Computed values

When SnCdAu2SeSTe2 (space group Cm) is calculated with SCAN (remark: doubtful: it includes the strain energy of another functional's geometry), the formation enthalpy is -0.20 eV/atom. When AuV (space group P21/m) is calculated with DFT (PBEsol), the formation enthalpy is -0.02 eV/atom. When CdSbO2I (space group P21/m) is calculated with DFT-LDA (remark: doubtful: it includes the strain energy of another functional's geometry), the formation enthalpy is -1.20 eV/atom. When PbSiO4 (space group P2/c) is calculated with LAK (remark: doubtful: it includes the strain energy of another functional's geometry), the formation enthalpy is -1.88 eV/atom.